Mn2FeGe3 (Cmmm) by phonons alone in PBEsol, with the spins held in order, at 300 K -> phonon-limited mean free path of electrons at 300 K 12.3 nm, phonon-limited resistivity at 300 K 12.25 μΩ cm
CaLa4N4 (I4/m) by DFT (r2SCAN) -> bulk modulus 82 GPa
Ca2BiScO6 (P2_1/c) by DFT (r2SCAN) -> calculated band gap 2.69 eV
NiAs2O4 (P4_2/mbc) by DFT (r2SCAN) -> energy of formation -1.27 eV per atom
SnAs4S7 (P-3m1) by Meep, on r2SCAN with the gap of HSE06 -> wire-grid extinction ratio at 193 nm 9.3 dB, wire-grid transmittance at 193 nm 25 %
ZrSi2-type hafnium disilicide by DFT (r2SCAN) -> density 8.03 g/cm³, energy above competing phases 10 meV/atom, cohesive energy 5.79 eV/atom, states at Fermi level 0.21 per eV per atom [lab value: density 7.98 g/cm³ (theoretical (fully dense))]
Sn3S2Br2 (C2/m) by r2SCAN+rVV10 -> net moment 0.00 μB per atom
RbTbO2 (R-3m) by r2SCANh, of the electrons alone, at long wavelengths -> birefringence 0.103, refractive index 1.837
SrPt2As2 (P2_1/c) by DFT (r2SCAN) -> volume 20.0 Å³ per atom
Cu2MgSiSe2S2 (C2) by strained cells' stresses (r2SCAN) -> longitudinal modulus, as AMSET was given it 112 GPa
Cu2Ga2Te3S (C2) by DFT (r2SCAN) -> density 5.68 g/cm³, energy above competing phases 31 meV/atom, cohesive energy 3.31 eV/atom
GeSiSe3 (C2/m) by r2SCAN+D4 (remark: without LO-TO splitting) -> top optical phonon 494 cm⁻¹
WPd12 (Im-3) by DFT (r2SCAN) -> density 12.04 g/cm³, energy above competing phases 69 meV/atom, cohesive energy 4.40 eV/atom, states at Fermi level 0.76 per eV per atom
telluronevskite (Bi3TeSe2) by r2SCAN+D4, with independent particles -> film's extinction coefficient k at 193 nm 1.23, film's refractive index n at 193 nm 0.81
LiSbTeO6 (R3) by DFT (r2SCAN) -> energy of formation -1.44 eV per atom
Mg2GeSiN4 (Pc) by DFT (r2SCAN) -> density 3.82 g/cm³, energy above competing phases 3 meV/atom, cohesive energy 4.94 eV/atom
Ga7BN8 (Cm) by a fit to the RPA's screening (on r2SCAN's bands) -> inverse range of the screening 1.43 Å⁻¹
gamma-Cu5Zn8 by DFT (r2SCAN) -> width of the hyperbolic range of photon energy 0.00 eV, chroma C* 4, lightness L* 85, redness a* 4, yellowness b* 0.0, least plasma energy over polarisations 6.11 eV
CuTaO3 (C2/m) by r2SCAN+U -> share of the heat-carrying phonons' scattering that is by four-phonon collisions at 300 K by the Boltzmann equation in r2SCAN+U 20.0 %, rise in the lattice thermal conductivity in r2SCAN+U at 300 K with one isotope of each element 0.17 %
TlBiSe2 (R-3m) by DFT (r2SCAN) -> energy of formation -0.51 eV per atom
PbHfS3 (Pnma) by HSE06+D3 -> calculated least direct gap 1.82 eV, calculated band gap with spin-orbit coupling 1.62 eV, density 7.15 g/cm³, energy above competing phases -23 meV/atom [lab value: density 6.84 g/cm³ (orthorhombic, X-ray density)]
BaGa2SiSe6 (P1) by r2SCAN+rVV10 -> density 4.94 g/cm³, energy above competing phases -11 meV/atom, cohesive energy 3.99 eV/atom [lab value: BaGa2SiSe6 (trigonal, R3): density 4.984 g/cm³ (X-ray density)]
Rb2CuTaSe4 (Fddd) by DFT (r2SCAN) -> energy of formation -1.14 eV per atom
Fe5Ni4 (I4/mmm) by DFT (r2SCAN) -> volume 11.2 Å³ per atom
Zr3Os (I-42m) by DFT (r2SCAN) -> density 9.26 g/cm³, energy above competing phases 16 meV/atom, cohesive energy 6.59 eV/atom, states at Fermi level 1.20 per eV per atom
tricesium monoxide (P6_3/mcm), (11-20) facet by r2SCAN+rVV10 -> work function 1.80 eV
Ba2CaRh (C2/m), spin-orbit: if heavy by DFT (r2SCAN) -> logarithmic mean energy of the phonons that couple in r2SCAN, with any correction for spin-orbit coupling 6.5 meV, product of λ and the phonons' mean square energy 18.2 meV²
Sc4ZnGa3 (Amm2) by DFT (r2SCAN) -> energy of formation -0.59 eV per atom
Ta2Cu (I4/mmm) by DFT (r2SCAN) -> volume 16.0 Å³ per atom
Ca2Au3Ga2 (Cmcm) by DFT (PBEsol) -> energy of formation -0.66 eV per atom
Sr5Rh2 (C2/c) by G₀W₀@r2SCAN -> lifetime of electrons at 2 eV by G0W0 4.1 fs, inelastic mean free path of electrons at 2 eV by G0W0 0.7 nm, inelastic mean free path of electrons at 5 eV by G0W0 0.3 nm, lifetime of holes at 2 eV by G0W0 3.3 fs, inelastic mean free path of holes at 2 eV by G0W0 0.4 nm
HfNb2C2 (Immm), (001) facet by DFT (r2SCAN) -> work function 2.77 eV